When In4GeSb2Po (I-42m) is calculated with HSE06 hybrid DFT, the bandgap calculated with spin–orbit coupling (SOC) is 0.00 eV.
We ran r2SCAN+rVV10 on GaAl4Sb5 (Imm2) and found that its enthalpy of formation is -0.23 eV atom⁻¹.
When Pd4Pt5Sn4 (I4/m) is calculated with r2SCAN meta-GGA, the enthalpy of formation is -0.41 eV atom⁻¹.
When In4Se3 (Pnnm) is calculated with r2SCAN+rVV10, the n(In 5s) per atom summed over filled states is 1.3, the indium 5s band centre (filled states only, valence band top at zero) is -4.77 eV, the n(In 5p) per atom summed over filled states is 1.5, the n(Se 4p) per atom summed over filled states is 4.5 and the selenium 4p band centre (filled states only, valence band top at zero) is -3.01 eV.
We ran r2SCAN meta-GGA on Mg12PdCu6 (Im-3) and found that its small-sphere absorption in water over the 400–700 nm range is 11 μm²/μm³ and its small-sphere absorption in water over the 700–1350 nm range is 1.7 μm²/μm³.
When Cu2Ga2Se7Cl8 (C2/c) is calculated with r2SCAN+rVV10, the enthalpy of formation is -0.75 eV atom⁻¹.
When Mg4IrPdSi2 (P-6m2) is calculated with r2SCAN meta-GGA (remark: metallic, and in good metals electrons carry most of the heat), the K/G is 1.50, the longitudinal sound velocity v_L is 5.92 km/s, the transverse speed of sound is 3.51 km/s, the Debye sound velocity v_D is 3.89 km/s, the T_Debye is 452 K and the minimal lattice thermal conductivity (k_min) is 1.1 W/m-K.
When Cu2RhS4 (Imma) is calculated with r2SCAN meta-GGA, the d_NN(Cu–S) is 2.26 Å and the d_NN(Rh–S) is 2.35 Å.
We ran r2SCAN meta-GGA on Rb3BiNp2O9 (P-3m1) and found that its E_above_hull is 16 meV atom⁻¹, its cohesion energy is 5.11 eV atom⁻¹, its D_calc is 7.36 g/cm³ and its formation enthalpy with spin-orbit coupling is -2.517 eV atom⁻¹.
When K2SrCu2Cl6 (C2/m) is calculated with r2SCAN+rVV10 shifted to the HSE06 gap, the long-wavelength refractive index is 1.68, the electronic contribution to the dielectric constant is 2.81, the index of refraction at 589 nm is 1.70, the optical anisotropy Δn in the long-wavelength limit is 0.034, the 589 nm birefringence is 0.034 and the Abbe number V_d is 35.
We ran r2SCAN meta-GGA on TaFeNi (Imma) and found that its average Bader volume of Ta is 14.8 Å^3, its average Bader volume of Fe is 11.9 Å^3 and its average Bader volume of Ni is 12.3 Å^3.
We ran r2SCAN meta-GGA on Na3Sc2InSe6 (C2/m) and found that its calculated minimum direct energy gap is 1.89 eV.